DFT results

[HSE06 on r²SCAN geometries] a-InGaZnO₄ cooled at a rate of 270 × 10¹² K/s, Ga atom (bonded to 4 O; 2.19 Å from the defect) at interstitial H (charge -1; as a hydroxyl; nearest metals Ga at 2.2 Å, In at 2.6 Å, In at 2.6 Å, Zn at 2.9 Å and In at 3.4 Å) (remark: such values missed their lab check; a learned potential made the glass; it may ionize in a larger cell; metals trap two of the electrons, and in HSE06 such forms are almost never as stable as charge +1; the sign means little, as η is near 1): ⁷¹Ga QCC (C_Q) = -23.0 MHz